First-principles data

formula, case, theory, remark, nearest-neighbor distance from the molecule's O to surface Ti [Å], nearest-neighbor distance from the molecule's Ru to surface N [Å], largest Ru-O bond stretch on adsorption [%], adsorbate net charge from Bader analysis [e]
clean TiN(100), "RuO4 adsorbed, simulation cell cross-section 1.16 nm²", r²SCAN+rVV10, the adsorbed molecule has a nearly broken bond, 1.73, 1.98, 22, -2.63